First-principles data

With rev-vdW-DF2, we obtain for orthorhombic Ta₅VC₆ (Pmmm) (remark: doubtful: it includes the strain energy of another functional's geometry) a formation energy of -0.65 eV/atom. Calculations on cubic tantalum arsenide (TaAs) (Fm-3m) with HSEsol yield a calculated energy band gap of 0.00 eV. Calculations on monoclinic TaVSe₅ (Pm) with PBE+D3(BJ) yield an atomic volume of 27.5 Å³/atom. With GGA-PBEsol, we obtain for Ba3SnTa2O9 (P-3m1) a hole effective mass mh* harmonically averaged over directions of 0.500 m0. Calculations on orthorhombic ordered W₀.₂₅Mo₀.₇₅S₂ (Pmm2) (+1.5% biaxial strain in the (010) plane) with GFN1-xTB (tight binding) (remark: doubtful: it relaxed to a cell whose proportions differ from the given one's by over 8%) yield an E_strain of 4.816 meV atom⁻¹ and an average in-plane stress (tensile positive) of 2.864 GPa. With rev-vdW-DF2, we obtain for rock-salt GeS (Fm-3m) a theoretical density of 4.390 g/cm^3, a mean distance to the closest neighbouring atom of 2.705 Å, a length of lattice vector a of 5.411 Å and a shortest interatomic distance involving Ge of 2.705 Å. Experiment gives GeS (amorphous) a density of 3.31 g/cm³ (red-brown form, specific gravity). Calculations on orthorhombic PtAgCuAl (Pmmm) (-1% biaxial strain in the (001) plane) with EAM (force field) (remark: doubtful: it relaxed to a cell whose proportions differ from the given one's by over 8%) yield an E_strain of 1.402 meV atom⁻¹ and an average in-plane stress (tensile positive) of -1.556 GPa. With GGA-PBEsol, we obtain for monoclinic H₂InFeO₄ (Pm) a formation energy of -1.30 eV/atom. Calculations on tetragonal PtNiAl₂ (P4/mmm) with GGA-PBEsol yield a lowest optical phonon frequency at Γ (imaginary shown as negative) of 111.1 1/cm. Calculations on cubic ordered Si₀.₅Ge₀.₅O₂ (F-43m) with rigid-ion Morse (force field) yield an atomic volume of 18.9 Å³/atom. With r2SCAN meta-GGA, we obtain for Sr3V2O8 (R-3m) (+1.2% uniaxial strain along [0001]) a CBM effective mass of 2.20 m0. Calculations on trigonal ordered SnS₁.₅Se₀.₅ (P3m1) (at 0.5 GPa) with PBE+D3(BJ) yield a length of lattice vector a of 3.704 Å, a c-axis lattice parameter of 11.58 Å, a theoretical density of 4.981 g/cm^3, a mean distance to the closest neighbouring atom of 2.609 Å, a smallest first-neighbour distance of selenium of 2.688 Å and a maximum distance from Se to its first-shell neighbors of 2.688 Å.